Computed values

Th2N2H (P-3m1), (0001)-oriented surface; r²SCAN; work function: 3.1 eV